Calculated properties

* rock-salt scandium nitride [Fm3̄m], (1 1 0) facet, 11.2 Å film: DFT (PBE) mean NN distance 2.170 Å, vertical distance between the film's topmost and bottommost nuclei 9.372 Å, minimum nearest-neighbour distance 2.114 Å
* HfTa₂O₆ [P3̄m1], (112̄0) facet, 5.4 Å film: DFT (PBEsol) mean NN distance 2.012 Å, vertical distance between the film's topmost and bottommost nuclei 4.597 Å, minimum nearest-neighbour distance 1.942 Å
* TiVSi₄ [P2₁/m], (0 1 0) facet, 7.1 Å film: DFT (PBE) mean NN distance 2.452 Å, vertical distance between the film's topmost and bottommost nuclei 5.613 Å, minimum nearest-neighbour distance 2.374 Å
* Nb₂MnSi₆ [C222], (0 0 1) facet, 19.6 Å film: DFT (PBE) mean NN distance 2.508 Å, vertical distance between the film's topmost and bottommost nuclei 17.32 Å, minimum nearest-neighbour distance 2.462 Å